Simulation summary

DFT-HSE06 predicts that a complex of Y on the Ge site and N on the O site in α-quartz GeO2 (energetically preferred configuration in each charge state) (remark: the pair may not be bound; the supercell may bias an open shell's anisotropy; not checked against measurements) has a Fermi level above EV at which the stable charge state changes between -1 and -2, for a hydrostatic volume change of -1.5% of 3.572 eV, a Fermi level above EV at which the stable charge state changes between -1 and -2, for a hydrostatic volume change of +1.5% of 3.674 eV, a CTL (-1/-2) referenced to the valence band edge, +2% in-plane biaxial strain on (001) of 3.806 eV, a (-1/-2) charge transition level above the VBM at -1% strain under uniaxial stress along [100], most favorable defect orientation of 3.597 eV and a (-1/-2) charge transition level above the VBM at +1% strain under uniaxial stress along [100], most favorable defect orientation of 3.669 eV.

DFT-HSE06 gives a complex of N on the O site and Al on the Si site in low quartz (SiO2) (energetically preferred configuration in each charge state) (remark: the supercell may bias an open shell's anisotropy; depends on the cell's size; its two charges lie on unlike sites or axes; not checked against measurements) a Fermi level above EV at which the stable charge state changes between +1 and 0, for a hydrostatic volume change of -1.5% of 1.445 eV, a Fermi level above EV at which the stable charge state changes between +1 and 0, for a hydrostatic volume change of +1.5% of 1.279 eV, a CTL (+1/0) referenced to the valence band edge, -2% in-plane biaxial strain on (001) of 1.435 eV, a CTL (+1/0) referenced to the valence band edge, +2% in-plane biaxial strain on (001) of 1.255 eV, a (+1/0) charge transition level above the VBM at -1% strain under uniaxial stress along [100], most favorable defect orientation of 1.443 eV and a (+1/0) charge transition level above the VBM at +1% strain under uniaxial stress along [100], most favorable defect orientation of 1.400 eV.

DFT-HSE06 predicts that La on Hf's site next to W on Hf's site in HfZrO4 (space group Pc) (an ordered alloy, in its lowest form at each charge) (remark: the supercell may bias an open shell's anisotropy; not checked against measurements) has a Fermi level above EV at which the stable charge state changes between +1 and 0, for a hydrostatic volume change of -1.5% of 3.264 eV, a CTL (+1/0) referenced to the valence band edge, -2% in-plane biaxial strain on (001) of 3.215 eV, a (+1/0) charge transition level above the VBM at -1% strain under uniaxial stress along [100] of 3.213 eV and a (+1/0) charge transition level above the VBM at +1% strain under uniaxial stress along [100] of 3.304 eV.

DFT-HSE06 gives a complex of interstitial Be and Fe on the Ga site in wurtzite GaN (space group No. 186) (energetically preferred configuration in each charge state) (remark: not checked against measurements) a Fermi level above EV at which the stable charge state changes between +1 and 0, for a hydrostatic volume change of -1.5% of 3.128 eV, a Fermi level above EV at which the stable charge state changes between +1 and 0, for a hydrostatic volume change of +1.5% of 3.003 eV, a CTL (+1/0) referenced to the valence band edge, -2% in-plane biaxial strain on (001) of 3.286 eV, a CTL (+1/0) referenced to the valence band edge, +2% in-plane biaxial strain on (001) of 2.679 eV, a (+1/0) charge transition level above the VBM at -1% strain under uniaxial stress along [100], most favorable defect orientation of 3.070 eV and a (+1/0) charge transition level above the VBM at +1% strain under uniaxial stress along [100], most favorable defect orientation of 2.986 eV.

DFT-HSE06 predicts that Be on Al's site next to Ti on Al's site in wurtzite AlN (space group P63mc) (in its lowest form at each charge) (remark: not checked against measurements) has a Fermi level above EV at which the stable charge state changes between 0 and -1, for a hydrostatic volume change of -1.5% of 4.096 eV, a Fermi level above EV at which the stable charge state changes between 0 and -1, for a hydrostatic volume change of +1.5% of 4.001 eV, a CTL (0/-1) referenced to the valence band edge, -2% in-plane biaxial strain on (001) of 4.397 eV, a CTL (0/-1) referenced to the valence band edge, +2% in-plane biaxial strain on (001) of 3.691 eV, a (0/-1) charge transition level above the VBM at -1% strain under uniaxial stress along [100], most favorable defect orientation of 4.106 eV and a (0/-1) charge transition level above the VBM at +1% strain under uniaxial stress along [100], most favorable defect orientation of 3.980 eV.

DFT-HSE06 predicts that a complex of Mg on the Si site and Mg on the Si site in 4H-SiC (space group No. 186) (energetically preferred configuration in each charge state) (remark: the spin is unsure; not checked against measurements) has a Fermi level above EV at which the stable charge state changes between +1 and 0, for a hydrostatic volume change of -1.5% of 0.350 eV, a Fermi level above EV at which the stable charge state changes between +1 and 0, for a hydrostatic volume change of +1.5% of 0.351 eV, a CTL (+1/0) referenced to the valence band edge, -2% in-plane biaxial strain on (001) of 0.377 eV, a CTL (+1/0) referenced to the valence band edge, +2% in-plane biaxial strain on (001) of 0.207 eV, a (+1/0) charge transition level above the VBM at -1% strain under uniaxial stress along [100], most favorable defect orientation of 0.289 eV and a (+1/0) charge transition level above the VBM at +1% strain under uniaxial stress along [100], most favorable defect orientation of 0.279 eV.

DFT-HSE06 gives a complex of a native O interstitial and Si on the Y site in cubic Y2O3 (energetically preferred configuration in each charge state) (remark: the pair may not be bound; not checked against measurements) a Fermi level above EV at which the stable charge state changes between -1 and -3, for a hydrostatic volume change of -1.5% of 5.329 eV, a Fermi level above EV at which the stable charge state changes between -1 and -3, for a hydrostatic volume change of +1.5% of 5.241 eV, an Ev-referenced -1/-3 charge-state transition energy at -2% biaxial strain in the (001) plane, most favourable orientation of 5.309 eV, an Ev-referenced -1/-3 charge-state transition energy at +2% biaxial strain in the (001) plane, most favourable orientation of 5.138 eV, a (-1/-3) charge transition level above the VBM at -1% strain under uniaxial stress along [110], most favorable defect orientation of 5.304 eV and a (-1/-3) charge transition level above the VBM at +1% strain under uniaxial stress along [110], most favorable defect orientation of 5.269 eV.

DFT-HSE06 predicts that a complex of an O-site vacancy and Mg on the Sc site in C-type Sc2O3 (energetically preferred configuration in each charge state) (remark: the supercell may bias an open shell's anisotropy; not checked against measurements) has a Fermi level above EV at which the stable charge state changes between 0 and -1, for a hydrostatic volume change of -1.5% of 4.669 eV, a Fermi level above EV at which the stable charge state changes between 0 and -1, for a hydrostatic volume change of +1.5% of 4.642 eV, an Ev-referenced 0/-1 charge-state transition energy at -2% biaxial strain in the (001) plane, most favourable orientation of 4.603 eV, an Ev-referenced 0/-1 charge-state transition energy at +2% biaxial strain in the (001) plane, most favourable orientation of 4.544 eV, a (0/-1) charge transition level above the VBM at -1% strain under uniaxial stress along [110], most favorable defect orientation of 4.650 eV and a (0/-1) charge transition level above the VBM at +1% strain under uniaxial stress along [110], most favorable defect orientation of 4.641 eV.

DFT-HSE06 gives a complex of S on the O site and Nb on the Hf site in monoclinic HfO2 (energetically preferred configuration in each charge state) (remark: the supercell may bias an open shell's anisotropy; its two charges lie on unlike sites or axes; not checked against measurements) a Fermi level above EV at which the stable charge state changes between +1 and 0, for a hydrostatic volume change of -1.5% of 3.685 eV, a Fermi level above EV at which the stable charge state changes between +1 and 0, for a hydrostatic volume change of +1.5% of 3.604 eV, a CTL (+1/0) referenced to the valence band edge, -2% in-plane biaxial strain on (001) of 3.808 eV, a CTL (+1/0) referenced to the valence band edge, +2% in-plane biaxial strain on (001) of 3.529 eV, a (+1/0) charge transition level above the VBM at -1% strain under uniaxial stress along [100] of 3.693 eV and a (+1/0) charge transition level above the VBM at +1% strain under uniaxial stress along [100] of 3.583 eV.

DFT-HSE06 predicts that a complex of an O-site vacancy and Y on the Hf site in hafnon (HfSiO4) (energetically preferred configuration in each charge state) (remark: the pair may not be bound; the supercell may bias an open shell's anisotropy; not checked against measurements) has a Fermi level above EV at which the stable charge state changes between -1 and -2, for a hydrostatic volume change of -1.5% of 6.988 eV, a Fermi level above EV at which the stable charge state changes between -1 and -2, for a hydrostatic volume change of +1.5% of 6.888 eV, a CTL (-1/-2) referenced to the valence band edge, -2% in-plane biaxial strain on (001) of 6.902 eV, a CTL (-1/-2) referenced to the valence band edge, +2% in-plane biaxial strain on (001) of 6.953 eV, a (-1/-2) charge transition level above the VBM at -1% strain under uniaxial stress along [100], most favorable defect orientation of 6.909 eV and a (-1/-2) charge transition level above the VBM at +1% strain under uniaxial stress along [100], most favorable defect orientation of 6.924 eV.

DFT-HSE06 predicts that a complex of C on the N site and Al on the Si site in β-Si3N4 (energetically preferred configuration in each charge state) (remark: the pair may not be bound; the supercell may bias an open shell's anisotropy; its two charges lie on unlike sites or axes; not checked against measurements) has a Fermi level above EV at which the stable charge state changes between 0 and -1, for a hydrostatic volume change of -1.5% of 2.039 eV, a Fermi level above EV at which the stable charge state changes between 0 and -1, for a hydrostatic volume change of +1.5% of 1.887 eV, a CTL (0/-1) referenced to the valence band edge, -2% in-plane biaxial strain on (001) of 1.734 eV, a CTL (0/-1) referenced to the valence band edge, +2% in-plane biaxial strain on (001) of 2.265 eV, a (0/-1) charge transition level above the VBM at -1% strain under uniaxial stress along [100], most favorable defect orientation of 1.931 eV and a (0/-1) charge transition level above the VBM at +1% strain under uniaxial stress along [100], most favorable defect orientation of 2.004 eV.

DFT-HSE06 predicts that substitutional Se in Ge-I (energetically preferred configuration in each charge state) has a Fermi level above EV at which the stable charge state changes between +2 and +1, for a hydrostatic volume change of -1.5% of 0.254 eV, a Fermi level above EV at which the stable charge state changes between +2 and +1, for a hydrostatic volume change of +1.5% of 0.236 eV, a CTL (+2/+1) referenced to the valence band edge, -2% in-plane biaxial strain on (001) of 0.148 eV, a CTL (+2/+1) referenced to the valence band edge, +2% in-plane biaxial strain on (001) of 0.042 eV, a (+2/+1) charge transition level above the VBM at -1% strain under uniaxial stress along [110] of 0.176 eV and a (+2/+1) charge transition level above the VBM at +1% strain under uniaxial stress along [110] of 0.192 eV.

DFT-HSE06 gives a complex of Nb on the Zr site and F on the O site in m-ZrO2 (energetically preferred configuration in each charge state) (remark: the pair may not be bound; the supercell may bias an open shell's anisotropy; its two charges lie on unlike sites or axes; not checked against measurements) a Fermi level above EV at which the stable charge state changes between +2 and +1, for a hydrostatic volume change of -1.5% of 3.549 eV, a Fermi level above EV at which the stable charge state changes between +2 and +1, for a hydrostatic volume change of +1.5% of 3.511 eV, a CTL (+2/+1) referenced to the valence band edge, -2% in-plane biaxial strain on (001) of 3.745 eV, a CTL (+2/+1) referenced to the valence band edge, +2% in-plane biaxial strain on (001) of 3.381 eV, a (+2/+1) charge transition level above the VBM at -1% strain under uniaxial stress along [100] of 3.577 eV and a (+2/+1) charge transition level above the VBM at +1% strain under uniaxial stress along [100] of 3.460 eV.

DFT-HSE06 predicts that a complex of Y on the Al site and N on the O site in corundum (Al2O3) (energetically preferred configuration in each charge state) (remark: the supercell may bias an open shell's anisotropy; its two charges lie on unlike sites or axes; not checked against measurements) has a Fermi level above EV at which the stable charge state changes between +1 and 0, for a hydrostatic volume change of -1.5% of 1.800 eV, a Fermi level above EV at which the stable charge state changes between +1 and 0, for a hydrostatic volume change of +1.5% of 1.808 eV, a CTL (+1/0) referenced to the valence band edge, -2% in-plane biaxial strain on (001) of 1.911 eV, a CTL (+1/0) referenced to the valence band edge, +2% in-plane biaxial strain on (001) of 1.519 eV, a (+1/0) charge transition level above the VBM at -1% strain under uniaxial stress along [100], most favorable defect orientation of 1.852 eV and a (+1/0) charge transition level above the VBM at +1% strain under uniaxial stress along [100], most favorable defect orientation of 1.809 eV.

DFT-HSE06 predicts that a complex of Y on the La site and Y on the La site in A-La2O3 (energetically preferred configuration in each charge state) (remark: the supercell may bias an open shell's anisotropy; its two charges lie on unlike sites or axes; not checked against measurements) has a Fermi level above EV at which the stable charge state changes between +1 and 0, for a hydrostatic volume change of -1.5% of 0.515 eV, a Fermi level above EV at which the stable charge state changes between +1 and 0, for a hydrostatic volume change of +1.5% of 0.602 eV, a CTL (+1/0) referenced to the valence band edge, -2% in-plane biaxial strain on (001) of 0.424 eV, a CTL (+1/0) referenced to the valence band edge, +2% in-plane biaxial strain on (001) of 0.575 eV, a (+1/0) charge transition level above the VBM at -1% strain under uniaxial stress along [100], most favorable defect orientation of 0.508 eV and a (+1/0) charge transition level above the VBM at +1% strain under uniaxial stress along [100], most favorable defect orientation of 0.551 eV.

DFT-HSE06 gives Ta on the Ga site in zinc blende GaP (energetically preferred configuration in each charge state) (remark: not checked against measurements) a Fermi level above EV at which the stable charge state changes between +1 and 0, for a hydrostatic volume change of -1.5% of 0.803 eV, a Fermi level above EV at which the stable charge state changes between +1 and 0, for a hydrostatic volume change of +1.5% of 0.823 eV, an Ev-referenced +1/0 charge-state transition energy at -2% biaxial strain in the (001) plane, most favourable orientation of 0.774 eV, an Ev-referenced +1/0 charge-state transition energy at +2% biaxial strain in the (001) plane, most favourable orientation of 0.736 eV, a (+1/0) charge transition level above the VBM at -1% strain under uniaxial stress along [110], most favorable defect orientation of 0.764 eV and a (+1/0) charge transition level above the VBM at +1% strain under uniaxial stress along [110], most favorable defect orientation of 0.792 eV.